Computed values

In4Se3S2 (C2/m, #12) | HSEsol | ΔEf: -0.57 eV atom⁻¹